DFT results

FeF2 (ferrous fluoride) (Pbca) by derived from harmonic phonons (r2SCAN+U, with PBEsol+U's Born charges) -> harmonic volumetric phonon heat capacity ρc_v at 298 K calculated with r²SCAN+U 3.18 MJ/(m³·K)